DFT results

ScPdCu4 [F-43m]; r2SCAN meta-GGA; DOS within ~0.4 eV of E$_{F}$: 0.522 states/eV per atom
Cu7IrAl8O16 [C2/m], middle pair; r2SCAN meta-GGA; shortest Ir–Ir distance: 4.823 Å
intermetallic Ba$_{8}$RhPt$_{3}$ [R-3m], neutral O at an interstitial site, 24 atoms per supercell, pure elements as reference; HSE06 hybrid DFT (remark: doubtful: it includes the strain energy of another functional's geometry); formation energy E$_{f}$: -3.47 eV
BaCaZn [C2/m]; SCAN+rVV10 (remark: doubtful: it includes the strain energy of another functional's geometry); ΔE$_{f}$: -0.12 eV atom⁻¹
La3Pd2CuIn3 [P-62m], (10-10) surface, 6.6 Å film; DFT (PBEsol); vacuum work function: 2.75 eV
Ca2Cr3O8 [C2/m]; DFT (PBEsol); ΔE$_{f}$: -2.37 eV atom⁻¹
ZrTi$_{5}$C$_{6}$ (zirconium titanium carbide) [C2/m], (010) slab, 13.9 Å thick; DFT-LDA (remark: doubtful: it includes the strain energy of another functional's geometry); E$_{surf}$: 4.09 J m-2
intermetallic NbAuAl [I4mm]; HISS; DOS within ~0.4 eV of E$_{F}$: 0.378 states/eV per atom
KC (potassium carbide) [I4$_{1}$/acd], substitutional B impurity at the C site, 1 out of 16; r2SCAN+D4; substitution energy: 2.35 eV
intermetallic TiNbGaAl [Pmmm], substitutional Pb impurity at the Ga site, 1 out of 8; DFT (PBEsol); DOS within ~0.4 eV of E$_{F}$: 0.559 states/eV per atom
BaMnRuP$_{2}$ (barium manganese ruthenium phosphide) [I-4m2], (100) slab, 3.9 Å thick; DFT (PBEsol); magnetization M: 0.69 μB/atom
Na$_{2}$CrF$_{4}$ (sodium chromium fluoride) [P2$_{1}$/c]; DFT (PBEsol); largest single-site spin moment (m$_{max}$): 3.170 μ_B
Zr$_{3}$CAs [Cmcm], substitutional Si impurity at the As site, 1 out of 6; r2SCAN meta-GGA; substitution energy: 1.07 eV
AgCo$_{2}$GaF$_{8}$ (silver cobalt gallium fluoride) [Cmmm]; vdW-DF2 (remark: not the ground state); computed energy gap between occupied and unoccupied states: 0.000 eV
intermetallic VCr$_{2}$Mn [I4/mmm], (100) slab, 10.0 Å thick; r2SCAN meta-GGA; vacuum work function: 4.86 eV
MgHgZnCdS$_{4}$ [Pm]; HSE06 hybrid DFT; ΔE$_{f}$: -0.85 eV atom⁻¹
intermetallic TiIrAl$_{2}$, (100) slab, ~8 Å thick; HSE06 hybrid DFT; vacuum work function: 4.39 eV
Mo2CoNi3Si6 [Pm]; SCAN+rVV10 (remark: doubtful: it includes the strain energy of another functional's geometry); enthalpy of mixing ΔH$_{mix}$ from the R3m end members MoNi$_{2}$Si$_{3}$ and MoCo$_{2}$Si$_{3}$: 11.40 meV atom⁻¹
LiGaSi (lithium gallium silicide) [F-43m], (110) slab, 4.1 Å thick; HISS; computed E$_{gap}$: 0.42 eV
tetragonal Cu$_{3}$AsS$_{4}$, substitutional C impurity at the S site, 1 out of 16; r2SCAN+D3(BJ)-ATM; DOS within ~0.4 eV of E$_{F}$: 0.311 states/eV per atom
Sr3MgAg8 [Cm], neutral Ag vacancy (site 2 of 4), 36-atom cell; optB88-vdW; DOS within ~0.4 eV of E$_{F}$: 0.494 states/eV per atom
ZrSi$_{3}$S$_{8}$ [P-3m1]; r2SCAN+D3(BJ) (remark: doubtful); direction-averaged hole mass m$_{h}$ (harmonic mean): 0.415 m_e
intermetallic Sr$_{2}$Pt$_{3}$PdAl$_{4}$ [P-4m2], neutral Al monovacancy (site 1 of 3), 30-atom supercell; DFT (PBEsol); DOS within ~0.4 eV of E$_{F}$: 0.480 states/eV per atom
Cu3Au-type VPt$_{3}$, substitutional Nb impurity at the Pt site, 1 out of 24; HSE06 hybrid DFT (remark: doubtful: the cell isn't fully relaxed); DOS within ~0.4 eV of E$_{F}$: 0.401 states/eV per atom; spin polarisation near the Fermi level: 17.68 %; total spin magnetic moment of the cell: 13.07 μ_B; largest single-site spin moment (m$_{max}$): 1.915 μ_B